Relaxed structures from a DFT study of these cases:
- an O vacancy with added NH near the interface of amorphous SiO2 on amorphous InGaZnO4
- an O vacancy near the interface of amorphous SiO2 on amorphous InGaZnO4

They can include metastable forms and reference structures, such as a clean host or a free molecule. Learned potentials proposed many of the starting structures, and made any amorphous part.

A periodic cell (Ga20HIn20NO149Si35Zn20), relaxed in r2SCAN:
246
Lattice="11 0 0 0 11 0 0 0 26.3236" pbc="T T T"
Si 9.471 10.087 0.001
O 10.068 0.561 0.119
O 4.466 7.146 0.075
O 4.685 2.563 0.208
O 6.645 4.407 0.21
O 7.059 1.721 0.289
O 7.822 9.989 0.268
O 4.845 10.113 0.27
Zn 9.038 2.078 0.53
Zn 0.453 5.727 0.545
O 1.668 7.363 0.611
Ga 6.405 0.088 0.803
N 2.11 2.604 0.834
O 2.107 10.244 0.8
O 9.541 5.984 1.037
O 6.939 7.511 1.12
O 10.239 9.124 1.082
In 5.755 5.893 1.464
In 8.914 7.71 1.874
Ga 1.031 8.779 1.856
In 1.689 0.989 1.999
Zn 2.64 3.932 2.124
O 9.162 3.014 2.194
O 0.875 4.86 2.321
O 4.053 5.364 2.537
Zn 4.498 9.527 2.633
O 6.043 10.829 2.554
O 2.659 8.587 2.897
Ga 10.669 3.617 2.995
O 5.948 2.767 3.115
O 10.89 7.612 3.112
O 0.693 10.414 3.112
O 3.395 0.146 3.287
Zn 7.79 2.509 3.423
O 6.607 5.504 3.512
O 8.171 8.684 3.548
O 0.698 2.196 3.629
Zn 3.536 7.017 3.687
O 3.38 3.074 3.762
Ga 5.057 4.264 3.778
Zn 7.379 10.355 3.928
Zn 0.632 6.005 3.974
In 5.003 1.207 4.09
O 5.048 8.247 4.131
Ga 2.189 10.02 4.202
O 8.542 0.892 4.283
Zn 6.725 7.359 4.37
O 10.179 4.562 4.553
In 10.633 0.673 4.707
In 9.804 8.214 4.849
O 2.323 6.184 4.934
Ga 2.453 2.298 5.153
O 6.104 10.868 5.332
In 8.18 4.954 5.39
O 1.76 0.59 5.47
O 4.766 4.751 5.539
O 8.258 6.952 5.506
O 7.178 3.163 5.562
O 2.611 9.047 5.694
O 10.578 9.854 5.743
O 4.2 1.938 5.978
Zn 5.012 9.248 5.979
O 0.069 7 6.108
Zn 10.781 3.718 6.342
Ga 3.097 5.027 6.299
In 7.909 1.293 6.404
O 10.082 1.901 6.356
O 1.798 3.606 6.368
Ga 1.812 7.565 6.472
Ga 5.55 3.537 6.771
O 6.124 7.991 7.048
O 9.361 4.848 7.272
In 2.005 10.493 7.308
O 2.92 6.437 7.437
O 8.186 10.516 7.451
O 6.113 1.853 7.641
Ga 10.07 6.574 7.637
Zn 10.045 9.818 7.627
O 4.211 10.158 7.589
Ga 4.481 0.98 7.672
O 6.577 4.922 7.662
O 3.966 3.947 7.936
Ga 7.47 8.873 7.881
O 9.167 8.088 8.134
O 1.474 8.611 8.16
O 2.73 1.276 8.282
Zn 10.336 1.662 8.377
Ga 2.352 3.057 8.446
Zn 5.676 6.625 8.39
O 8.467 2.258 8.474
O 0.293 10.998 8.476
Ga 7.933 4.064 8.626
O 0.516 3.23 8.809
O 0.37 6.101 8.865
Ga 6.787 1.511 9.443
In 2.28 6.991 9.405
O 4.331 7.65 9.51
O 6.863 9.143 9.621
O 5.027 0.725 9.713
In 4.765 9.625 9.744
Ga 10.761 4.616 9.766
O 6.599 3.342 9.948
Zn 4.804 4.125 9.853
O 8.931 4.931 9.945
Zn 0.905 9.675 10.008
O 3.102 3.069 10.257
O 6.285 6.155 10.426
O 3.473 5.585 10.595
O 2.826 10.13 10.73
O 7.673 0.757 10.874
In 3.12 1.144 10.94
In 8.346 9.701 10.936
O 10.3 10.377 10.869
O 1.373 8.026 11.091
Ga 7.918 5.886 11.236
Ga 4.772 6.759 11.322
O 9.779 2.578 11.433
O 0.545 4.985 11.387
Zn 2.378 4.289 11.561
O 8.971 7.332 11.664
Ga 10.57 0.943 11.839
In 7.745 2.708 11.833
O 1.27 1.629 11.973
O 4.769 8.535 12.043
O 5.721 2.532 12.363
In 0.142 6.931 12.362
O 7.596 4.685 12.6
Zn 10.588 3.859 12.676
In 2.703 8.963 12.723
O 7.586 9.517 12.86
O 3.608 1.116 13.026
O 4.577 5.748 13.073
O 9.923 0.094 13.417
O 2.196 6.896 13.398
Si 5.101 1.551 13.53
O 2.465 4.194 13.489
Ga 5.766 9.214 13.536
Zn 8.523 7.922 13.551
O 5.928 0.155 13.683
O 10.214 5.534 13.652
O 10.414 8.426 13.692
O 1.376 10.201 13.747
Zn 7.905 0.247 13.766
In 5.945 4.24 13.909
Si 3.13 5.655 13.901
In 1.92 2.034 13.992
O 8.224 2.143 14.034
Si 10.842 9.924 14.137
O 10.871 2.696 14.18
O 6.661 7.75 14.381
O 4.092 9.213 14.517
O 5.062 2.55 14.775
Si 9.473 2.574 15.009
Si 9.776 5.486 15.207
O 8.678 6.681 15.444
O 6.389 5.309 15.547
O 3.476 5.681 15.482
O 9.117 4.058 15.57
Si 7.023 6.747 15.622
O 10.39 10.056 15.703
O 2.108 2.019 15.973
O 0.093 5.717 16.101
Si 4.065 9.677 16.087
O 9.709 1.564 16.244
O 5.402 10.557 16.304
O 2.759 10.519 16.494
O 7.911 10.75 16.479
Si 9.514 0.013 16.661
O 4.437 3.737 17.035
Si 3.652 5.123 16.998
O 6.663 7.448 17.03
Si 2.486 1.001 17.133
O 4.205 8.439 17.105
Si 6.529 0.166 17.263
O 6.334 1.768 17.385
O 2.156 4.961 17.608
Si 0.635 5.494 17.595
Si 4.987 2.525 17.919
Si 5.278 7.505 17.873
O 3.807 1.421 17.995
O 4.515 6.095 17.971
O 1.293 0.908 18.22
O 9.942 10.743 18.185
O 0.561 6.945 18.309
O 10.684 4.459 18.392
O 6.488 10.536 18.759
Si 10.945 0.684 19.048
O 10.113 2.046 19.293
O 5.75 8.072 19.323
O 5.377 3.1 19.389
O 2.586 8.089 19.58
Si 10.43 3.562 19.705
Si 1.153 7.344 19.741
Si 5.869 9.591 19.912
O 4.333 9.949 20.307
O 0.291 0.011 20.464
O 3.185 4.062 20.482
O 0.157 8.375 20.489
O 9.205 4.184 20.572
O 1.357 6.025 20.644
O 0.728 3.501 20.661
Si 4.769 3.867 20.655
O 5.367 5.368 20.845
Si 3.323 8.807 20.838
Si 1.816 4.565 21.149
Si 0.615 9.696 21.32
O 6.693 9.714 21.289
O 4.021 7.625 21.708
O 2.183 9.558 21.701
O 5.059 3.006 21.994
Si 5.027 6.407 22.041
Si 8.838 3.96 22.126
O 7.676 2.85 22.231
O 6.428 7.073 22.439
O 10.829 9.765 22.706
O 1.965 4.657 22.756
O 8.348 5.333 22.844
O 8.903 7.942 22.822
Si 6.755 10.316 22.809
O 6.093 0.791 22.851
Si 6.263 2.385 22.86
O 10.155 3.542 22.948
O 8.346 10.527 23.09
Si 7.815 6.813 23.177
O 4.42 5.529 23.28
Si 9.437 9.378 23.369
Si 3.033 4.955 23.926
O 6.105 9.398 23.953
O 6.185 2.951 24.379
Si 10.486 3.494 24.534
O 0.507 2.267 24.763
O 3.182 3.576 24.759
O 7.547 6.798 24.796
O 2.523 6.179 24.871
O 9.705 9.279 24.949
O 10.849 4.951 25.162
O 3.034 8.905 25.16
O 3.201 0.795 25.3
H 0.166 1.516 25.279
O 9.022 3.238 25.291
In 6.205 8.348 25.673
In 8.55 5.227 25.775
Si 3.168 2.373 25.882
Si 2.924 7.405 25.856
Si 6.142 2.94 25.984
Si 3.27 10.31 25.981

A periodic cell (Ga20HIn20NO149Si35Zn20, charge +2), relaxed in HSE06:
246
Lattice="11 0 0 0 11 0 0 0 26.3236" pbc="T T T"
O 4.285 7.453 -0.001
N 1.667 2.578 0.131
O 6.405 4.441 0.138
Si 9.388 10.052 0.085
O 4.408 2.693 0.225
O 7.713 9.909 0.185
O 9.825 0.522 0.416
O 6.888 1.804 0.436
H 1.479 3.525 0.467
O 1.528 7.599 0.541
Zn 8.94 2.115 0.65
Zn 0.358 5.946 0.626
Ga 6.379 0.077 0.75
O 2.569 10.767 0.83
O 9.428 6.07 0.94
In 5.335 6.019 1.047
O 6.757 7.448 1.017
O 10.034 9.029 1.195
In 8.64 7.633 1.932
Ga 0.824 8.678 2.028
In 1.809 1.144 2.12
O 8.876 3.29 2.18
O 0.833 4.769 2.218
O 5.95 10.724 2.469
O 4.303 5.391 2.659
Zn 4.438 9.455 2.764
Ga 10.493 3.659 2.902
O 2.591 8.503 2.912
Zn 2.576 4.425 3.011
O 0.703 10.329 3.04
O 5.86 2.824 3.127
O 0.247 2.015 3.189
O 10.788 7.489 3.15
O 3.424 0.017 3.45
Zn 7.736 2.487 3.473
O 2.894 2.596 3.461
O 8.044 8.546 3.687
Ga 5.524 4.487 3.816
Zn 3.517 7.098 3.924
Zn 7.304 10.295 3.872
O 6.942 5.631 3.953
In 4.994 1.202 4.056
O 8.454 0.832 4.213
Zn 0.479 5.97 4.186
Ga 2.108 9.969 4.211
O 5.031 8.232 4.293
In 10.529 0.66 4.619
O 10.192 4.489 4.566
O 2.369 5.718 4.594
In 9.789 8.243 4.849
Zn 6.734 7.393 4.915
Ga 2.485 2.174 5.236
O 6.093 10.889 5.294
O 1.61 0.57 5.412
O 4.683 4.572 5.448
O 7.168 3.13 5.527
In 8.257 4.921 5.477
O 2.491 9.007 5.703
O 10.524 9.875 5.717
O 4.188 1.891 5.909
O 8.539 6.938 5.868
O 0.151 6.985 6.034
Zn 4.994 9.328 6.021
O 10.006 1.842 6.305
O 1.772 3.541 6.284
Ga 3.051 4.962 6.271
In 7.851 1.266 6.374
Zn 10.78 3.618 6.414
Ga 1.702 7.685 6.686
Ga 5.533 3.519 6.761
O 6.196 7.958 6.958
O 9.386 4.78 7.303
O 2.862 6.436 7.304
In 1.926 10.54 7.299
O 8.114 10.505 7.413
Ga 9.929 6.61 7.49
O 6.048 1.853 7.611
O 6.566 4.908 7.609
Zn 9.978 9.888 7.618
O 4.138 10.147 7.568
Ga 4.448 0.953 7.701
O 3.9 3.957 7.889
Ga 7.484 8.858 7.918
O 2.684 1.306 8.142
O 9.196 8.146 8.216
O 1.49 8.674 8.253
Zn 10.266 1.671 8.405
O 8.401 2.237 8.437
Zn 5.689 6.621 8.41
O 0.249 0.022 8.475
Ga 2.317 3.049 8.467
Ga 7.877 4.031 8.644
O 0.478 3.277 8.728
O 0.335 6.168 8.723
Ga 6.722 1.504 9.423
In 2.25 6.953 9.421
O 4.29 7.622 9.441
O 6.811 9.127 9.617
O 4.96 0.697 9.664
Ga 10.72 4.714 9.65
In 4.705 9.592 9.785
O 6.54 3.327 9.915
Zn 4.75 4.077 9.872
O 8.892 4.928 9.908
Zn 0.849 9.66 10.068
O 3.053 3.012 10.241
O 6.263 6.149 10.412
O 3.444 5.55 10.561
O 2.798 10.129 10.743
O 7.598 0.732 10.819
O 10.241 10.384 10.875
In 3.076 1.124 11.035
In 8.286 9.723 10.961
O 1.349 7.984 11.086
Ga 7.894 5.842 11.235
O 0.483 4.991 11.302
Ga 4.748 6.712 11.323
O 9.718 2.511 11.433
Zn 2.299 4.27 11.527
O 8.947 7.269 11.689
Ga 10.539 0.915 11.907
In 7.703 2.606 11.873
O 1.235 1.621 12.004
O 4.733 8.499 11.994
O 5.663 2.493 12.316
In 0.102 6.913 12.374
Zn 10.515 3.852 12.611
O 7.565 4.61 12.559
In 2.675 8.908 12.739
O 7.565 9.495 12.873
O 4.546 5.706 13.04
O 3.562 1.132 13.076
O 2.434 4.171 13.446
O 2.179 6.859 13.366
O 9.893 0.043 13.456
Si 5.082 1.532 13.518
Ga 5.74 9.187 13.501
O 5.897 0.132 13.628
Zn 8.497 7.89 13.556
O 10.251 5.497 13.676
O 10.391 8.392 13.713
O 1.348 10.147 13.708
In 5.933 4.218 13.889
Si 3.102 5.62 13.877
Zn 7.868 0.164 13.965
In 1.879 2.076 14.029
O 8.2 2.089 14.027
O 10.827 2.693 14.128
Si 10.833 9.882 14.155
O 6.607 7.716 14.349
O 4.067 9.202 14.461
O 5.096 2.534 14.753
Si 9.448 2.561 14.979
Si 9.744 5.456 15.212
O 8.634 6.651 15.38
O 9.059 4.033 15.53
O 6.352 5.283 15.512
O 3.425 5.633 15.452
Si 6.982 6.717 15.585
O 10.432 10.044 15.731
O 2.043 1.994 16
Si 4.056 9.668 16.033
O 9.739 1.574 16.219
O 10.985 5.673 16.197
O 5.414 10.526 16.223
O 7.927 10.794 16.308
O 2.768 10.518 16.45
Si 9.534 0.031 16.632
O 4.411 3.721 17.016
Si 3.594 5.088 16.975
O 6.634 7.401 16.995
O 4.196 8.421 17.025
Si 2.465 0.969 17.139
Si 6.545 0.164 17.151
O 6.312 1.751 17.308
O 2.099 4.874 17.572
Si 0.607 5.485 17.662
Si 5.241 7.483 17.817
Si 4.978 2.503 17.877
O 4.437 6.097 17.924
O 3.795 1.406 17.974
O 1.292 0.805 18.24
O 9.863 10.797 18.179
O 0.683 6.984 18.276
O 10.651 4.547 18.588
O 6.603 10.5 18.618
Si 10.937 0.634 19.073
O 5.738 8.085 19.242
O 5.42 3.075 19.332
O 10.206 2.043 19.381
O 2.732 8.21 19.526
Si 1.379 7.333 19.674
Si 10.479 3.55 19.845
Si 5.974 9.6 19.792
O 1.795 5.932 20.343
O 4.486 10.063 20.258
O 0.235 10.853 20.446
Si 4.885 3.813 20.641
O 0.376 8.202 20.597
O 0.805 3.524 20.747
O 3.289 3.712 20.721
O 5.217 5.399 20.703
Si 3.471 8.926 20.782
O 9.324 4.052 20.89
Si 1.975 4.537 21.104
O 6.885 9.696 21.115
Si 0.723 9.609 21.335
O 4.245 7.779 21.646
O 2.314 9.643 21.654
O 5.496 3.099 21.948
Si 5.138 6.464 21.909
O 6.683 6.819 22.207
Si 9.104 3.831 22.468
Si 6.907 10.242 22.645
O 7.979 2.715 22.713
O 1.968 4.948 22.667
O 6.238 0.716 22.768
O 10.979 9.639 22.753
Si 6.445 2.292 22.936
O 9.038 7.849 22.967
O 8.479 10.438 23.012
O 8.61 5.234 23.187
O 4.483 5.718 23.221
Si 7.922 6.724 23.194
O 10.445 3.391 23.284
Si 9.566 9.327 23.412
O 6.222 9.22 23.67
Si 3.035 5.268 23.801
O 6.032 2.741 24.457
O 3.216 3.845 24.602
O 2.513 6.494 24.725
O 7.401 6.778 24.757
O 3.255 0.998 24.913
Si 10.72 3.559 24.869
O 9.782 9.368 25.008
O 2.848 9.21 25.108
O 0.68 2.297 25.443
O 0.345 4.917 25.362
Si 3.166 2.512 25.49
O 9.211 3.414 25.542
In 6.238 8.483 25.527
In 8.312 5.241 25.816
Si 2.75 7.712 25.752
Si 3.382 10.599 25.792
Si 5.946 2.921 26.039
O 4.995 10.322 26.105

A periodic cell (Ga20HIn20NO149Si35Zn20, charge +2), relaxed in HSE06:
246
Lattice="11 0 0 0 11 0 0 0 26.3236" pbc="T T T"
O 6.41 4.412 0.114
O 7.739 9.991 0.144
Si 9.395 10 0.115
O 4.347 2.673 0.202
O 6.824 1.765 0.367
O 9.95 0.478 0.546
H 1.305 3.381 0.468
O 1.52 7.475 0.546
Zn 8.815 2.054 0.61
Zn 0.3 5.866 0.601
Ga 6.319 0.05 0.751
O 2.329 10.613 0.758
In 5.377 5.978 1.06
O 9.371 5.979 1.05
O 6.702 7.517 1.067
O 10.006 8.942 1.185
In 0.879 0.797 1.524
O 0.895 4.605 2.038
In 8.601 7.57 1.998
O 8.927 3.2 2.138
Ga 0.885 8.515 2.079
O 6.057 10.73 2.485
O 4.326 5.402 2.672
Ga 10.536 3.623 2.862
O 2.609 8.457 2.918
Zn 4.612 9.415 2.889
Zn 2.589 4.356 2.979
O 0.638 10.21 3.018
O 0.296 1.957 3.12
O 5.943 2.853 3.113
O 10.794 7.389 3.17
Zn 7.782 2.483 3.502
O 3.587 10.905 3.507
O 3.15 2.71 3.664
O 8.071 8.558 3.722
Ga 5.535 4.487 3.835
Zn 3.537 7.06 3.912
Zn 7.368 10.335 3.904
In 4.957 1.29 4.043
O 6.986 5.622 3.95
Ga 2.154 10.027 4.132
O 8.537 0.85 4.234
Zn 0.491 5.939 4.31
O 5.066 8.17 4.356
O 10.243 4.429 4.532
O 2.378 5.676 4.584
In 10.59 0.703 4.691
In 9.833 8.261 4.853
Zn 6.776 7.364 4.973
Ga 2.548 2.206 5.29
O 6.139 10.951 5.293
O 1.65 0.606 5.394
O 7.205 3.123 5.548
O 4.755 4.629 5.493
In 8.3 4.899 5.479
O 2.459 9.062 5.671
O 10.535 9.894 5.74
O 8.601 6.918 5.862
O 4.25 1.909 6.004
Zn 5.058 9.373 6.017
O 0.191 7.003 6.052
Ga 3.096 4.973 6.273
In 7.863 1.257 6.396
O 10.035 1.857 6.353
O 1.813 3.552 6.372
Zn 10.828 3.612 6.504
Ga 1.755 7.719 6.674
Ga 5.555 3.507 6.788
O 6.242 7.963 6.972
O 9.43 4.784 7.303
O 2.902 6.458 7.287
In 1.963 10.551 7.279
Ga 9.964 6.613 7.5
O 8.144 10.512 7.456
O 6.607 4.899 7.635
Zn 10.009 9.888 7.643
O 4.177 10.146 7.572
Ga 4.488 0.953 7.733
O 6.102 1.848 7.663
O 3.944 3.976 7.923
Ga 7.516 8.86 7.947
O 2.714 1.297 8.185
O 9.229 8.143 8.226
O 1.536 8.682 8.255
Zn 5.719 6.615 8.413
O 0.292 0.02 8.48
Zn 10.294 1.658 8.462
O 8.444 2.238 8.481
Ga 2.352 3.054 8.472
Ga 7.9 4.021 8.675
O 0.369 6.163 8.729
O 0.504 3.271 8.758
In 2.28 6.958 9.416
O 4.321 7.62 9.447
Ga 6.764 1.492 9.457
O 6.837 9.117 9.643
O 4.99 0.688 9.695
Ga 10.748 4.716 9.665
In 4.731 9.587 9.797
Zn 4.784 4.084 9.884
O 8.92 4.942 9.919
O 6.574 3.319 9.953
Zn 0.887 9.666 10.065
O 3.084 3.019 10.256
O 6.277 6.137 10.423
O 3.46 5.561 10.572
O 2.825 10.125 10.762
O 7.628 0.719 10.86
O 10.268 10.38 10.873
In 3.101 1.125 11.031
In 8.319 9.699 10.983
O 1.371 7.984 11.088
Ga 7.911 5.849 11.246
O 0.511 4.994 11.314
Ga 4.766 6.714 11.333
O 9.741 2.509 11.439
Zn 2.328 4.276 11.537
O 8.953 7.292 11.685
Ga 10.559 0.909 11.906
In 7.727 2.618 11.887
O 1.255 1.614 12.005
O 4.753 8.496 12.012
O 5.691 2.496 12.346
In 0.123 6.916 12.37
Zn 10.547 3.845 12.612
O 7.578 4.622 12.575
In 2.692 8.911 12.746
O 7.579 9.491 12.894
O 3.584 1.132 13.078
O 4.56 5.707 13.054
O 2.192 6.863 13.38
O 9.911 0.04 13.456
Si 5.099 1.532 13.538
O 2.448 4.175 13.459
Ga 5.755 9.184 13.521
O 10.228 5.498 13.645
Zn 8.512 7.885 13.57
O 5.911 0.13 13.656
O 10.406 8.387 13.713
O 1.365 10.142 13.728
Zn 7.885 0.173 13.942
In 5.944 4.218 13.902
Si 3.116 5.624 13.89
In 1.901 2.073 14.025
O 8.222 2.091 14.039
O 10.851 2.692 14.137
Si 10.846 9.877 14.16
O 6.621 7.711 14.369
O 4.083 9.2 14.482
O 5.104 2.534 14.774
Si 9.473 2.556 14.989
Si 9.758 5.455 15.191
O 8.651 6.646 15.394
O 9.094 4.031 15.544
O 6.37 5.276 15.531
O 3.443 5.638 15.467
Si 6.999 6.712 15.603
O 10.426 10.028 15.733
O 2.079 1.995 15.995
O 0.04 5.688 16.123
Si 4.068 9.664 16.054
O 9.754 1.558 16.221
O 5.419 10.527 16.255
O 7.931 10.784 16.357
O 2.776 10.51 16.474
Si 9.539 0.017 16.643
O 4.406 3.72 17.035
Si 3.608 5.098 16.99
O 6.655 7.397 17.015
O 4.212 8.415 17.046
Si 2.484 0.974 17.14
Si 6.549 0.162 17.187
O 6.326 1.752 17.337
O 2.109 4.923 17.592
Si 0.612 5.527 17.609
Si 5.261 7.479 17.834
Si 4.986 2.503 17.89
O 4.464 6.089 17.948
O 3.809 1.401 17.988
O 1.301 0.84 18.234
O 0.648 7.031 18.212
O 9.895 10.785 18.187
O 10.629 4.593 18.505
O 6.582 10.504 18.663
Si 10.936 0.689 19.049
O 10.161 2.088 19.28
O 5.743 8.073 19.27
O 5.419 3.079 19.351
O 2.684 8.194 19.523
Si 1.274 7.407 19.634
Si 10.423 3.593 19.751
Si 5.952 9.59 19.826
O 4.454 10.027 20.283
O 1.551 6.03 20.417
O 0.242 0.001 20.472
O 3.206 3.906 20.488
O 0.27 8.356 20.471
Si 4.801 3.834 20.612
O 0.727 3.552 20.689
O 9.227 4.1 20.745
O 5.289 5.372 20.781
Si 3.419 8.899 20.785
Si 1.875 4.595 21.035
O 6.845 9.686 21.165
Si 0.676 9.694 21.295
O 2.26 9.633 21.642
O 4.161 7.731 21.654
O 5.17 3.018 21.959
Si 5.1 6.457 21.954
Si 8.944 3.876 22.307
O 6.602 6.917 22.309
O 7.743 2.834 22.506
O 1.953 4.861 22.627
O 10.92 9.695 22.707
Si 6.848 10.262 22.684
O 6.16 0.725 22.758
Si 6.269 2.314 22.878
O 8.996 7.902 23.015
O 10.257 3.357 23.129
O 8.545 5.276 23.071
O 8.416 10.481 23.066
Si 7.89 6.76 23.223
O 4.436 5.688 23.252
Si 9.536 9.385 23.415
O 6.161 9.275 23.743
Si 2.994 5.177 23.783
O 5.944 2.759 24.419
O 3.127 3.75 24.58
Si 10.506 3.524 24.709
O 2.401 6.345 24.746
O 7.444 6.756 24.811
O 3.205 0.9 24.955
O 9.85 9.474 25
O 2.838 9.078 25.084
O 0.624 2.371 25.171
O 10.828 4.986 25.258
O 9.036 3.22 25.412
Si 3.098 2.431 25.488
In 6.186 8.437 25.547
Si 2.729 7.582 25.737
In 8.411 5.182 25.797
Si 3.289 10.479 25.812
Si 5.887 2.919 26.004
O 4.281 7.307 26.238
O 4.888 10.233 26.224
N 1.485 2.487 26.316

A periodic cell (Ga20HIn20NO149Si35Zn20, charge +1, net moment 1 μB), relaxed in HSE06:
246
Lattice="11 0 0 0 11 0 0 0 26.3236" pbc="T T T"
O 9.946 0.567 0.019
O 4.87 10.254 0.007
O 4.628 2.598 0.132
O 6.543 4.449 0.13
O 7.748 9.97 0.186
O 7.003 1.763 0.326
O 1.558 7.496 0.548
Zn 8.995 2.084 0.574
Zn 0.345 5.868 0.605
Ga 6.363 0.106 0.754
O 2.24 10.466 0.85
N 2.304 2.679 0.887
O 9.427 6.082 1.043
In 5.459 5.967 1.091
O 6.756 7.523 1.072
O 10.102 9.164 1.156
In 8.72 7.747 1.899
Ga 0.952 8.766 1.944
In 1.906 1.046 2.232
O 8.996 3.161 2.156
Zn 2.644 4.036 2.329
O 0.837 4.834 2.285
O 6.028 10.786 2.494
O 4.242 5.309 2.596
Zn 4.567 9.437 2.774
Ga 10.562 3.622 2.941
O 2.67 8.502 2.887
O 5.921 2.807 3.139
O 10.872 7.566 3.104
O 0.744 10.324 3.131
O 0.38 2.032 3.32
O 3.471 10.985 3.393
Zn 7.785 2.476 3.47
O 3.074 2.613 3.609
O 8.121 8.614 3.659
Ga 5.463 4.448 3.812
Zn 3.568 7.017 3.808
O 6.901 5.587 3.884
Zn 7.344 10.335 3.927
Zn 0.609 5.97 4.025
In 4.985 1.227 4.082
O 5.082 8.179 4.238
Ga 2.191 9.909 4.224
O 8.513 0.856 4.288
O 10.215 4.518 4.559
In 10.608 0.646 4.684
Zn 6.782 7.399 4.805
In 9.863 8.222 4.83
O 2.349 6.044 4.874
Ga 2.527 2.209 5.312
O 6.046 10.853 5.285
In 8.265 4.954 5.438
O 1.718 0.558 5.454
O 4.699 4.58 5.47
O 7.207 3.144 5.564
O 2.625 8.999 5.727
O 10.597 9.85 5.739
O 8.495 6.97 5.781
O 4.246 1.908 5.988
Zn 4.981 9.286 6.019
O 0.138 6.999 6.08
O 10.092 1.866 6.347
Ga 3.088 4.997 6.295
In 7.932 1.306 6.423
O 1.807 3.575 6.353
Zn 10.802 3.675 6.38
Ga 1.809 7.576 6.572
Ga 5.56 3.504 6.774
O 6.183 7.962 6.981
O 9.392 4.813 7.295
In 1.979 10.495 7.318
O 2.937 6.411 7.427
O 8.172 10.492 7.374
Ga 9.996 6.614 7.539
O 6.112 1.829 7.648
O 6.575 4.904 7.639
Zn 10.029 9.838 7.618
O 4.191 10.148 7.62
Ga 4.483 0.96 7.726
O 3.96 3.928 7.928
Ga 7.494 8.865 7.89
O 2.709 1.29 8.193
O 9.19 8.124 8.221
O 1.512 8.622 8.189
Zn 10.34 1.667 8.408
Zn 5.685 6.628 8.399
O 8.462 2.248 8.461
Ga 2.354 3.048 8.483
O 0.285 10.988 8.492
Ga 7.918 4.044 8.635
O 0.518 3.26 8.787
O 0.352 6.15 8.782
Ga 6.758 1.514 9.449
In 2.272 6.976 9.418
O 4.325 7.644 9.497
O 6.842 9.17 9.601
O 4.988 0.722 9.712
Ga 10.753 4.688 9.694
In 4.738 9.615 9.78
O 6.587 3.336 9.941
Zn 4.788 4.095 9.863
O 8.923 4.916 9.933
Zn 0.881 9.665 10.049
O 3.087 3.027 10.269
O 6.288 6.161 10.42
O 3.472 5.568 10.577
O 7.641 0.749 10.847
O 2.823 10.133 10.76
In 8.316 9.724 10.943
O 10.272 10.377 10.892
In 3.112 1.132 11.032
O 1.367 8.001 11.094
Ga 7.917 5.857 11.233
O 0.52 4.991 11.34
Ga 4.771 6.74 11.317
O 9.757 2.521 11.457
Zn 2.347 4.292 11.543
O 8.966 7.291 11.68
Ga 10.569 0.914 11.905
In 7.738 2.654 11.861
O 1.266 1.609 12.022
O 4.756 8.513 12.035
O 5.711 2.504 12.348
In 0.121 6.92 12.366
Zn 10.563 3.848 12.637
O 7.583 4.643 12.576
In 2.696 8.921 12.741
O 7.575 9.509 12.857
O 3.601 1.142 13.084
O 4.573 5.726 13.056
O 2.198 6.871 13.381
O 9.922 0.053 13.464
Si 5.115 1.548 13.542
O 2.465 4.185 13.469
Zn 8.512 7.909 13.546
Ga 5.759 9.203 13.528
O 5.925 0.145 13.676
O 10.23 5.508 13.654
O 10.404 8.394 13.713
O 1.37 10.139 13.745
Zn 7.901 0.2 13.883
In 5.954 4.24 13.898
Si 3.131 5.638 13.889
In 1.917 2.079 14.03
O 8.235 2.114 14.038
O 10.867 2.7 14.163
Si 10.847 9.881 14.166
O 6.655 7.751 14.386
O 4.088 9.211 14.499
O 5.116 2.557 14.773
Si 9.482 2.565 15
Si 9.774 5.469 15.203
O 8.671 6.659 15.418
O 6.381 5.307 15.525
O 3.465 5.657 15.466
O 9.115 4.042 15.563
Si 7.022 6.736 15.613
O 10.415 10.028 15.735
O 2.084 1.991 16.002
O 0.068 5.713 16.117
Si 4.07 9.67 16.07
O 9.745 1.556 16.23
O 5.411 10.545 16.274
O 7.925 10.778 16.397
O 2.774 10.508 16.5
Si 9.531 0.014 16.651
O 4.42 3.725 17.028
Si 3.637 5.11 16.985
O 6.672 7.419 17.027
O 4.221 8.422 17.065
Si 6.543 0.166 17.213
Si 2.482 0.977 17.155
O 6.327 1.759 17.357
O 2.14 4.946 17.59
Si 0.634 5.516 17.602
Si 5.278 7.488 17.847
Si 4.986 2.514 17.901
O 4.497 6.09 17.947
O 3.807 1.414 18
O 9.905 10.771 18.19
O 1.299 0.851 18.251
O 0.624 6.99 18.271
O 10.671 4.527 18.446
O 6.548 10.513 18.692
Si 10.931 0.681 19.06
O 10.141 2.071 19.29
O 5.745 8.073 19.289
O 5.408 3.099 19.358
O 2.648 8.16 19.553
Si 10.437 3.583 19.726
Si 1.242 7.369 19.696
Si 5.925 9.591 19.852
O 4.415 10.001 20.294
O 3.196 3.909 20.505
O 1.514 6.013 20.519
O 0.239 8.342 20.505
O 0.228 10.988 20.48
Si 4.79 3.842 20.628
O 0.731 3.518 20.677
O 9.25 4.178 20.665
O 5.267 5.383 20.791
Si 3.38 8.879 20.809
Si 1.86 4.558 21.095
O 6.803 9.703 21.194
Si 0.648 9.688 21.317
O 4.084 7.705 21.69
O 2.231 9.634 21.658
O 5.176 3.024 21.965
Si 5.039 6.442 21.985
Si 8.928 3.921 22.219
O 7.785 2.798 22.308
O 6.509 6.977 22.331
O 1.959 4.744 22.697
O 10.891 9.699 22.727
Si 6.825 10.283 22.714
O 6.163 0.756 22.778
Si 6.336 2.344 22.832
O 8.952 7.884 22.835
O 8.425 5.281 22.969
O 10.235 3.476 23.065
O 8.402 10.468 23.071
Si 7.841 6.776 23.167
O 4.411 5.629 23.266
Si 9.488 9.321 23.371
O 6.124 9.327 23.788
Si 2.987 5.122 23.859
O 6.179 2.877 24.357
Si 10.49 3.579 24.659
O 2.415 6.361 24.743
O 3.123 3.763 24.752
O 7.485 6.816 24.773
O 9.716 9.227 24.963
O 2.88 9.085 25.111
O 3.117 0.929 25.156
O 0.566 2.452 25.153
O 10.809 5.058 25.217
H 0.17 1.586 25.37
O 9.015 3.309 25.365
In 6.21 8.464 25.582
Si 3.158 2.472 25.726
Si 2.768 7.579 25.748
In 8.493 5.282 25.779
Si 6.114 2.944 25.947
Si 3.252 10.469 25.916
O 4.318 7.285 26.258
Si 9.416 10.073 26.302
